DFT results

NH* + O* -> OH* + N* step on the Ru(10$\bar{1}$1) slab
functional: r2SCAN+rVV10//rev-vdW-DF2
remark: the same calculation in rev-vdW-DF2 missed its lab check
energy barrier measured from the isolated adsorbed reactants: 1.49 eV

reaction step from Zn(C$_2$H$_5$)$_2$* and MoO$_2$I$_2$* to Zn(C$_2$H$_5$)$_2$I* and MoO$_2$I* on the Mo(110) facet
functional: RPBE//rev-vdW-DF2
remark: only an estimate, as no saddle converged; a reactant or product has no intact minimum
energy barrier measured from the isolated adsorbed reactants: 1.35 eV

reaction Rh(acac)3* + O* → Rh(CH3C(O)CHC(CH2)O)(acac)2* + OH* on Rh(111) precovered with 5.1 O per nm², 1.57 nm² cell, acac: acetylacetonate
functional: optB88-vdW//rev-vdW-DF2
remark: the same calculation in rev-vdW-DF2 missed its lab check on clean surfaces' barriers
energy barrier measured from the isolated adsorbed reactants: 1.30 eV

*Ir(CH$_2$CHCHCH$_2$) + *O → *Ir(CH$_2$CHCCH$_2$) + *OH on Ir(211)
functional: optB88-vdW//rev-vdW-DF2
remark: the same calculation in rev-vdW-DF2 missed its lab check
energy barrier measured from the isolated adsorbed reactants: 1.89 eV